Computed values

r²SCAN gives Cu2ZnSnSe2S2 [Fmm2, No. 42] a pressure coefficient of the highest-frequency mode of 6.7 cm-1/GPa, a Grüneisen parameter of the highest-frequency mode of 1.49, a γ_min for phonon modes with ω ≥ 50 cm-1 of -1.4 and a B0 of 70 GPa.

r²SCAN gives TiS [P63/mmc, No. 194] a pressure coefficient of the highest-frequency mode of 4.0 cm-1/GPa, a Grüneisen parameter of the highest-frequency mode of 1.65, a γ_min for phonon modes with ω ≥ 50 cm-1 of 1.39 and a B0 of 142 GPa.

r2SCAN+U gives Mn(BF4)2 [Pnma, No. 62] a pressure coefficient of the highest-frequency mode of 0.6 cm-1/GPa, a Grüneisen parameter of the highest-frequency mode of 0.02 and a B0 of 40 GPa.

r²SCAN gives ordered GaAs0.25P0.75 [P-43m, No. 215] a pressure coefficient of the highest-frequency mode of 5.3 cm-1/GPa, a Grüneisen parameter of the highest-frequency mode of 1.24, a γ_min for phonon modes with ω ≥ 50 cm-1 of -0.9 and a B0 of 84 GPa.

r²SCAN predicts that D023 Pd3In has a pressure coefficient of the highest-frequency mode of 3.2 cm-1/GPa, a Grüneisen parameter of the highest-frequency mode of 2.58, a γ_min for phonon modes with ω ≥ 50 cm-1 of 2.2 and a B0 of 161 GPa.

r²SCAN gives BiCrO4F [C2/m, No. 12] a pressure coefficient of the highest-frequency mode of 2.2 cm-1/GPa, a Grüneisen parameter of the highest-frequency mode of 0.12 and a B0 of 53 GPa.

r²SCAN gives La2TeO6 [P212121, No. 19] a pressure coefficient of the highest-frequency mode of 6.0 cm-1/GPa, a Grüneisen parameter of the highest-frequency mode of 0.95, a γ_min for phonon modes with ω ≥ 50 cm-1 of -0.7 and a B0 of 115 GPa.

r²SCAN gives D03 LaMg3 a pressure coefficient of the highest-frequency mode of 7.2 cm-1/GPa, a Grüneisen parameter of the highest-frequency mode of 1.20, a γ_min for phonon modes with ω ≥ 50 cm-1 of 1.2 and a B0 of 38 GPa.

r²SCAN gives D03 FeCo3 a pressure coefficient of the highest-frequency mode of 2.2 cm-1/GPa, a Grüneisen parameter of the highest-frequency mode of 1.71, a γ_min for phonon modes with ω ≥ 50 cm-1 of 1.69 and a B0 of 201 GPa.

r²SCAN predicts that Yb2Sn [P63/mmc, No. 194] has a pressure coefficient of the highest-frequency mode of 4.2 cm-1/GPa, a Grüneisen parameter of the highest-frequency mode of 1.30, a γ_min for phonon modes with ω ≥ 50 cm-1 of 0.9 and a B0 of 44 GPa.

r²SCAN predicts that Hf2N2S [Immm, No. 71] has a pressure coefficient of the highest-frequency mode of 5.6 cm-1/GPa, a Grüneisen parameter of the highest-frequency mode of 1.16, a γ_min for phonon modes with ω ≥ 50 cm-1 of -2.6 and a B0 of 141 GPa.

r²SCAN predicts that α-Hf has a pressure coefficient of the highest-frequency mode of 3.5 cm-1/GPa, a Grüneisen parameter of the highest-frequency mode of 4.20, a γ_min for phonon modes with ω ≥ 50 cm-1 of 0.1 and a B0 of 111 GPa. In the lab, Hf (P63/mmc) shows a bulk modulus of 108.5 GPa (Voigt-Reuss-Hill average from elastic constants).

r²SCAN gives Cu2GaAlS4 [I-4] a pressure coefficient of the highest-frequency mode of 7.0 cm-1/GPa, a Grüneisen parameter of the highest-frequency mode of 1.41, a γ_min for phonon modes with ω ≥ 50 cm-1 of 0.0 and a B0 of 87 GPa.

r2SCAN+U predicts that rhombohedral La2CoMnO6 has a pressure coefficient of the highest-frequency mode of 5.8 cm-1/GPa, a Grüneisen parameter of the highest-frequency mode of 1.58, a γ_min for phonon modes with ω ≥ 50 cm-1 of -0.21 and a B0 of 174 GPa.

r²SCAN gives Cu2As [P4/nmm, No. 129] a pressure coefficient of the highest-frequency mode of 3.8 cm-1/GPa, a Grüneisen parameter of the highest-frequency mode of 1.97, a γ_min for phonon modes with ω ≥ 50 cm-1 of 1.7 and a B0 of 119 GPa.

r2SCAN+U predicts that Ba2Mn(OH)6 [P21/c] has a pressure coefficient of the highest-frequency mode of -6.9 cm-1/GPa, a Grüneisen parameter of the highest-frequency mode of -0.08, a γ_min for phonon modes with ω ≥ 50 cm-1 of -0.2 and a B0 of 44 GPa.